Calculated properties

When MgCdSSe (P3m1) (+3.6% uniaxial strain along [11-20]) is calculated with DFT (PBEsol), the V/N is 25.6 Å3/atom.